Simulation summary

GGA-PBEsol run on Sc grain-boundary diffusion in the Σ = 11 (113)[1-10] symmetric tilt GB of FCC Rh (remark: the same calculation in r2SCAN missed its lab check) finished: migration energy of the substitutional scandium–rhodium vacancy complex along [1-10] = 1.75 eV, migration energy of the substitutional scandium–rhodium vacancy complex along [33-2] = 2.55 eV
harmonic transition-state theory on rev-vdW-DF2 run on HCOOH(a) → HCOO(a) + H(a) on Ru(0001) precovered with 2.9 trimethylenemethane/nm², 1.02 nm² cell, tmm: trimethylenemethane (remark: this method missed its lab check on clean surfaces' barriers; the barrier may be too high, as the path starts above the reactants' lowest state; any barrier to entering the layer is left out) finished: log₁₀ of the reaction probability per gas-surface collision at 300 °C, without blocking by the layer = -2.7
r2SCAN on r2SCAN+rVV10 geometries run on pristine am-Al2O3 surface, Ru atom (bonded to 10 C, and to Al of the surface) of intact adsorbed RuCp2, at a coverage of 0.90/nm² (remark: one small patch, and a learned potential made the glass; a bond of the surface opens) finished: ground-state partial charge on Ru from Bader analysis = 0.36 e, q_Bader(Ru) with the core hole (hole charge included) = 0.18 e, increase in the adsorbate's Bader electron population with the core hole (an overestimate of the charge transfer) = 0.12
LAK on r2SCAN geometries run on amorphous oxide of Ga and Zn in the atomic ratio 1:5, O atom (bonded to 2 Ga and 1 Zn; 2.88 Å from the defect) at an O vacancy (charge 0; the missing O was bonded to 1 Ga and 3 Zn; nearest metals Ga at 1.6 Å, Zn at 1.7 Å, Zn at 2.6 Å, Zn at 2.8 Å and Ga at 3.2 Å) (remark: such values missed their lab check; a learned potential made the glass) finished: electric quadrupole coupling constant C_Q of the O-17 nucleus = 5.30 MHz
r²SCAN run on ordered Hf0.5Zr0.5O2 in Pc, H(i)–V(O) center, on the O sublattice with 1 Hf and 2 Zr neighbours, average bond length 2.11 Å, total magnetization 0 μB for q = -1 and 1 μB for q = -2, in a metastable structure at q = -1 (remark: such values missed their lab check) finished: E(q = -1, R_eq of q = -2) − E(q = -1, R_eq of q = -1) = 0.92 eV, Huang–Rhys factor in charge state -1, starting from the geometry of charge state -2 = 29, ħΩ (charge -1, -1/-2 configuration coordinate) = 24 meV, ħΩ (charge -2, -1/-2 configuration coordinate) = 24 meV
PBEsol on r2SCAN geometries run on AlSc in Pm-3m, vacancy-assisted Cu migration, at an Al lattice site with a paired Al vacancy, rich limits bounded by the pure elements or by spontaneously forming vacancies, no competing compounds included (remark: the same calculation in r2SCAN missed its lab check; the whole cell distorts, so it may depend on the cell's size; diffusion in real samples may be far faster) finished: activation energy for diffusion including vacancy formation in the scandium-rich limit = 3.22 eV, activation energy for diffusion including vacancy formation in the aluminum-rich limit = 4.15 eV
r2SCAN + T-matrix and Boltzmann transport run on β-Ga2O3 in C2/m, point defect Gd(Ga), oct. Ga site, uncharged, defect conc. 1E20/cm³ (remark: this method missed its lab check; the longest shear waves are probably too slow) finished: avg. phonon-defect relaxation rate 1/τ_def (f = 1 THz) = 0.91 ns⁻¹
r2SCAN+rVV10 run on initially bare Si(111)-(2×2) adatom–rest-atom surface after adsorption of 2.0 HCl per nm², in-plane supercell area: 1.53 nm2 (remark: a rebuilt layer, which a real surface needn't reach; from a provisional projection) finished: avg. ICOHP (Si–Si back bonds, intact), before modification, surface Si binding 1 added Cl = -4.07 eV, mean ICOHP of the intact Si–Si back bonds after modification, for surface Si bonded to 1 added Cl = -3.98 eV
LAK on r2SCAN geometries run on amorphous oxide of In and Zn in the atomic ratio 5:1, In atom (neighbours O at 2.08, 2.09, 2.13 and 2.17 Å; H at 2.24 Å; nearest metal Zn at 3.12 Å; 2.11 Å from the defect) at an O vacancy with one H 2.3 Å away (charge 0; as H on metal; the missing O was bonded to 3 In; the metals nearest to the vacant site are In at 1.9 Å, In at 2.1 Å, In at 2.2 Å, In at 2.9 Å and In at 3.3 Å) (remark: a learned potential made the glass; it may ionize in a larger cell; this form is never the stable one in HSE06) finished: site-projected s spin magnetisation (PAW sphere) = 0.038 electrons, l = 1 projected spin population in the atom's PAW augmentation sphere = 0.040 electrons, d-projected spin population within the atomic PAW sphere = 0.009 electrons
r2SCAN+rVV10 run on bare 4H-SiC(11-20), Si atom (bonded to 3 C and N) of intact adsorbed SiMe3(NMe2), at a coverage of 0.93/nm² (remark: at best metastable, as a reacted form is lower) finished: shortest Si–C bond length = 1.86 Å, maximum Si–C bond length = 1.88 Å, bond length d(Si-N) = 1.89 Å, height relative to the topmost heavy atom of the surface before adsorption = 3.0 Å
r2SCAN+rVV10//rev-vdW-DF2 run on HfCp2NCl adsorbed on Hf/N-terminated HfN(100) (remark: the same calculation in rev-vdW-DF2 missed its lab check) finished: E_form (ref. Hf(s), CH4(g), HCl(g), NH3(g), H2(g)) = 6.51 eV
r2SCAN-D4//ωB97X-D3(BJ) run on the gas-phase dissociative electron attachment e⁻ + CrO2(OEt)2 → CrO(OEt)2 + O⁻ (remark: not checked against measurements; the double hybrid and the other functionals disagree) finished: thermochemical threshold at 0 K = 3.84 eV
LAK on r2SCAN geometries run on amorphous In-Ga oxide (In:Ga = 1:5), O atom (bonded to 2 In and 2 Ga; 2.70 Å from the defect) at an O vacancy (charge 0; the missing O was bonded to 3 Ga; nearest metals Ga at 1.5 Å, Ga at 2.0 Å, Ga at 2.1 Å, In at 3.5 Å and Ga at 3.7 Å) (remark: such values missed their lab check; a learned potential made the glass) finished: electric quadrupole coupling constant C_Q of the O-17 nucleus = -4.18 MHz
HSE06 on r2SCAN geometries run on amorphous oxide of In and Zn in the atomic ratio 2:1, O atom (bonded to 2 In and 2 Zn; 3.24 Å from the defect) at an O vacancy (charge 0; the missing O was bonded to 3 In; nearest metals In at 1.9 Å, In at 2.0 Å, In at 2.5 Å, Zn at 3.0 Å and Zn at 3.1 Å) (remark: such values missed their lab check; a learned potential made the glass) finished: electric quadrupole coupling constant C_Q of the O-17 nucleus = -2.95 MHz
rev-vdW-DF2 run on clean Au(111) single-crystal surface, ordered monolayer of the carboxylic acid C13H10O2 (R-COOH → RCOO* + ½ H2, R = biphenyl-4-yl), surface density 3.92 molecules per nm², 2 in each cell (remark: this kind of calculation missed its lab check; such tilts were far too large; without the herringbone reconstruction) finished: average chain tilt angle with respect to the surface normal = 17 °
DD-PBE0 on HSE06 geometries run on monoclinic ZrO2 in P21/c, F on O's site next to Hf on Zr's site, charge 0, spin 1/2, on the O site with 3 Zr at a mean 2.09 Å, about C1 symmetry finished: net unpaired spin on all fluorine atoms combined = 0.04 electrons, net unpaired spin on all hafnium atoms combined = 0.00 electrons, net unpaired spin on all oxygen atoms combined = 0.26 electrons, net unpaired spin on all zirconium atoms combined = 0.69 electrons